Calculated properties

## dissociative ionization of gaseous TaF5(AsH3) by electron impact to give TaF5 + AsH3⁺ + 2 e⁻
r2SCAN-D4//ωB97X-D3(BJ) results
remark: not checked against measurements
thermochemical threshold energy at 0 K: 10.13 eV

## product complex (PC) for the abstraction RuOF4(g) + SiH3(g) → RuOF3(g) + SiH3F(g), S = 1/2
PBE0-D3(BJ)//ωB97X-D3(BJ) results
remark: not checked against measurements
enthalpy at 298 K relative to the separated reactants: -369.6 kJ/mol

## single gas-phase pair of neutral O and Pt atoms, lowest-energy state found, zero impact parameter, as a function of c.m. collision energy
scalar-relativistic CCSD(T) results
remark: not checked against measurements; lacks spin-orbit coupling, which matters here
distance of closest approach (at 1 eV): 1.382 Å
distance of closest approach (at 3 eV): 1.339 Å
distance of closest approach (at 10 eV): 1.241 Å
distance of closest approach (at 30 eV): 1.094 Å
distance of closest approach (at 100 eV): 0.885 Å

## β-Si3N4(0001) with NH2 and NH coverages of 6.0 and 6.0 nm⁻², etch step (*N)SnF3 + HF(g) + H2O(g) → *NH + H2O(g) + SnF4(g) (HF breaking the last Sn-N back bond, with H2O as the proton's relay; once the site has reacted with 2 HF; Sn in place of the reacting Si atom; the site also has a dative bond to *NH; the site also has a dative bond to *NH2), 1.50 nm² supercell
r2SCAN+rVV10 results
zero-point correction to the co-adsorption energy of both molecules before reaction: 0.17 eV
zero-point correction to the reaction energy (from the separated reactants to the separated products): 0.05 eV

## OSiO* → SiO* + O* on Al/Rh-terminated RhAl(110)
optB88-vdW//rev-vdW-DF2 results
remark: not checked against measurements
reaction energy (each species adsorbed separately): 0.46 eV

## Ag at the Σ9 (111)/(-1-15)[1-10] asymmetric tilt grain boundary in fcc Cu, substituting on the most compressed Cu site, one solute atom per 1.00 nm²
r2SCAN results
remark: this method missed its lab check
segregation energy from a substitutional site in bulk Cu (negative if bound): 0.24 eV

## bixbyite In2O3, P_i, optimal growth conditions for doping, P at -1.35 eV on a chemical-potential scale where the pure element is 0
r2SCAN with HSE06 band edges results
remark: a lower state may be missing; an unsure finite-size correction; not checked against measurements
formation energy with Fermi level at valence band top (charge +5): -7.86 eV
formation energy with Fermi level at valence band top (charge +4): -5.78 eV
formation energy with Fermi level at valence band top (charge +3): -3.84 eV
formation energy with Fermi level in mid gap: -1.35 eV

## amorphous-phase InGaZnO4, O atom (bonded to 1 In and 2 Zn; 2.97 Å from the defect) at an O vacancy holding one H (charge -1; as H on metal; the missing O was bonded to 1 In, 1 Ga and 1 Zn; nearest metals In at 1.6 Å, Ga at 1.7 Å, Zn at 2.5 Å, Zn at 2.7 Å and Ga at 3.7 Å)
r2SCAN results
remark: not checked against measurements; a learned potential made the glass; metals trap two of the electrons, and in HSE06 such forms are almost never as stable as charge +1; without the cell's charged background, about 0.2 eV higher per unit of positive charge; with the core hole its sign may differ
initial-state O 1s binding-energy shift (relative to its element's mean in the defect-free film): -0.35 eV
initial-state O 1s binding-energy shift (relative to the same atom without the defect): -0.04 eV

## quartz (SiO2) in P3_221, nearest-neighbor Al_Si–Cu_i pair, charge -1, spin 1/2, about C2 symmetry, nucleus: O with 2 Si at 1.60 to 1.72 Å, 2.54 Å from the atom with the most spin, mean of 2 alike
r2SCAN on HSE06 geometries results
remark: this charge is never the stable one; in a test radical the isotropic part was over 25% off the all-electron value
isotropic ¹⁷O hyperfine coupling a: -120 MHz
axial ¹⁷O hyperfine coupling b (A∥ = a + 2b): -24.6 MHz

## Zn(C2H5)2* → Zn(C2H5)* + C2H5* on Co(0001)
harmonic transition-state theory on RPBE//rev-vdW-DF2 results
remark: it probably has a faster way to split; no saddle, as the path falls straight to the products; a reactant or product has no intact minimum
log10 of the backward rate constant in s⁻¹ (300 °C, per site at unit coverages): 5.3

## gas-phase reaction SnCl2(CO) → SnCl2 + CO
ωB97M(2)//PBE0-D3(BJ) results
remark: not checked against measurements; a ligand is only loosely held
bond dissociation enthalpy at 298 K: 15.2 kJ/mol

## HNMe2 adsorbed on bare monoclinic ZrO2(-111), molecularly adsorbed at 0.75 per nm²
RPBE-D3//r2SCAN+rVV10 results
adsorption energy (negative if bound): -1.39 eV

## surface reaction Si3H8_ads → SiH3SiH2_ads + SiH3_ads on CoSi2(111), Si termination
harmonic transition-state theory on RPBE//rev-vdW-DF2 results
remark: a bond is so stretched that an adsorbate may be little more than its pieces
log10 of the backward rate constant in s⁻¹ (300 °C, per site at unit coverages): -8.0

## atomic H adsorbed on bare bixbyite Y2O3(111), 0.52/nm² coverage
ωB97M-V//r2SCAN+rVV10 results
remark: not checked against measurements; the program warned about an electronic state
adsorption energy (negative if bound): -1.82 eV
adsorption energy (against half a free H2 molecule): 0.54 eV

## one Mo atom on substrate-free monolayer 1H-WS2 with a W-centred vacancy including three of its first-shell S atoms (cut from the top face)
HSE06+rVV10 on r2SCAN+rVV10 geometries results
remark: the same calculation in r2SCAN+rVV10 missed its lab check
binding energy (at its deepest site, against the free atom, positive if bound): 7.42 eV
energy relative to an adatom on the pristine sheet (at its deepest site): -6.62 eV

## the gas-phase reaction GaCl(OiPr)2 → Ga(OiPr)2 + Cl
a collision-limit estimate on PBE0-D3(BJ) results
remark: not checked against measurements
log10 of an upper bound on the high-pressure rate constant in s⁻¹ (200 °C): -29.1
log10 of an upper bound on the high-pressure rate constant in s⁻¹ (300 °C): -21.2
log10 of an upper bound on the high-pressure rate constant in s⁻¹ (400 °C): -15.5

## NO* on Si-terminated TaSi2(10-12)
optB88-vdW//rev-vdW-DF2 results
remark: the same calculation in rev-vdW-DF2 missed its lab check; the surface itself rearranges
adsorption energy (negative if bound): -3.00 eV
formation energy (against NH3(g), H2O(g) and H2(g)): 1.10 eV

## gas-phase reaction Fe(CO)4(N2) → Fe(CO)3(N2) + CO
a collision-limit estimate on PBE0-D3(BJ) results
remark: not checked against measurements; a ground state's spin is unsure
log10 of an upper bound on the high-pressure rate constant in s⁻¹ (200 °C): 6.1
log10 of an upper bound on the high-pressure rate constant in s⁻¹ (300 °C): 8.5
log10 of an upper bound on the high-pressure rate constant in s⁻¹ (400 °C): 10.1

## gas-phase dissociation Mo(cod) → Mo + cod, cod: 1,5-cyclooctadiene
B2GP-PLYP-D3(BJ)//ωB97X-D3(BJ) results
remark: not checked against measurements
bond dissociation energy at 0 K: 2.03 eV

## gas-phase reaction Sn(tBu)(NMe2)3 → SnH(NMe2)3 + Me2C=CH2
ωB97M(2)//PBE0-D3(BJ) results
remark: not checked against measurements
reaction enthalpy at 298 K: 91.6 kJ/mol

## diamond (carbon), substitutional Mn, net charge -1 e
r2SCAN results
distance from Mn to C (the 4 nearest C): 1.75 Å
stretching force constant between Mn and C (the 4 nearest C): 28.0 eV/Å²

## gas-phase abstraction Al(CH3CH(CH3)O)(CH3)2 + CH3 → Al(CH3CH(CH3)O)(CH2)(CH3) + CH4
PW6B95-D3(BJ)//ωB97X-D3(BJ) results
reaction enthalpy at 298 K: -26.6 kJ/mol

## Ge(111), with one F on each top Ge atom, etch step (*Ge)2GeF2 + HF(g) → (*Ge)GeF3 + *GeH (HF breaking the Ge-Ge back bond; once the site has reacted with 1 F2), 1.25 nm² cell
HSE06-D3(BJ)//r2SCAN+rVV10 results
remark: not checked against measurements; an adsorbed atom starts beneath the surface
adsorption energy before reaction (negative if bound): -0.27 eV

## amorphous multicomponent oxide with In, Ga and Zn cations in a mole ratio of 1:3:6, O atom (neighbours Ga at 1.91 Å (which has 4 O), Zn at 1.93 Å (4 O), Zn at 2.01 Å (4 O), Zn at 2.11 Å (4 O)), defect-free, melt-quenched sample 4, broadened by 1 eV, energy scale aligned to the experimental peak of ZnO
r2SCAN with half a core hole results
remark: such values missed their lab check; a learned potential made the glass
onset of the O K-edge absorption (where the cross-section reaches 0.25 Mb): 532.37 eV
centroid of the O K-edge absorption (over 528 to 548 eV): 539.20 eV
peak energy of the O K-edge absorption (1st of 2 peaks): 534.6 eV
peak energy of the O K-edge absorption (2nd of 2 peaks): 538.9 eV

## Ti-substituted Pca2₁ ZrO2, 18.8% of cation sites, stress-free, Zr26Ti6O64 SQS supercell, one configuration
r2SCAN+rVV10 results
effective coordination number of Ti: 5.5
mean bond length of Ti: 1.986 Å
effective coordination number of Zr: 6.6
mean bond length of Zr: 2.134 Å
effective coordination number of O: 3.2
mean bond length of O: 2.100 Å

## the reaction MoO2Br2* → MoOBr2* + O* on Mo(110) precovered with 10.7 O per nm², 1.12 nm² cell
harmonic transition-state theory on RPBE//rev-vdW-DF2 results
remark: the layer rearranges into a higher form than its reference, and a lower one may exist; it may split as it lands; the layer has a lower arrangement that the search missed; the saddle has no imaginary mode on a rigid slab; an earlier saddle may be higher; may be too fast, as any rise to the separated fragments isn't counted
log10 of the forward rate constant in s⁻¹ (200 °C): 2.6
log10 of the forward rate constant in s⁻¹ (300 °C): 4.3
log10 of the forward rate constant in s⁻¹ (400 °C): 5.5

## Ni2Si in Pnma, silicon atoms randomly occupying nickel lattice sites, concentration 9% on the nickel sublattice, 6.2 per 100 sites overall
PBEsol results
shortest distance from Si to the nearest Si: 2.37 Å
shortest distance from Si to the nearest Ni: 2.20 Å
shortest distance from Ni to the nearest Ni: 2.38 Å

## gas-phase dissociative electron attachment e⁻ + MoCp(CO)2(NO) → MoCp(CO)2⁻ + NO
B2GP-PLYP-D3(BJ)//ωB97X-D3(BJ) results
remark: not checked against measurements
thermochemical threshold energy at 0 K: 2.15 eV

## bare RuAl(110), C atom (bonded to 2 H, C and Ga, and to Ru of the surface) of intact adsorbed GaEt3, coverage 1.00 per nm²
r2SCAN+rVV10 results
remark: partly dissociated, with a bond stretched by over 18%; at best metastable, as a reacted form is lower
shortest bond length C-H: 1.09 Å
longest bond length C-H: 1.13 Å
bond length C-C: 1.53 Å
bond length C-Ga: 2.02 Å
bond length C-Ru (to the surface): 2.60 Å
height above the adsorbate-free surface's top heavy atom: 2.7 Å

## SiC in F-43m, substitutional As solute on the Si site at a coherent (111) twin boundary, ortho-twin, in the +1 charge state
PBEsol on r2SCAN geometries results
remark: not checked against measurements
segregation energy (on the site nearest the fault plane, negative if bound, from the side of the polar fault on which the guest's energy is lower): 0.112 eV
segregation energy (on the lowest site near the fault, negative if bound, from the side of the polar fault on which the guest's energy is lower): 0.002 eV

## interstitial H near the interface of amorphous Al2O3 on amorphous In3GaZn2O8, 3.2 Å into the amorphous Al2O3 from interface 1, bonded to 1 O at charge +1, bonded to 3 Al at charge -1
HSE06 results
remark: one site in one model; a metastable level; this method missed its lab check
transition level above valence band of amorphous In3GaZn2O8 (0/-1): 2.23 eV
transition level below conduction band of amorphous In3GaZn2O8 (0/-1): 0.04 eV
transition level above valence band of amorphous Al2O3 (0/-1): 2.21 eV
transition level below conduction band of amorphous Al2O3 (0/-1): 3.23 eV

## Al in Fm-3m, substitutional Au solute on the Al site at a coherent (111) twin boundary
r2SCAN (VASP) results
remark: not checked against measurements
segregation energy (on the site nearest the fault plane, negative if bound): -0.025 eV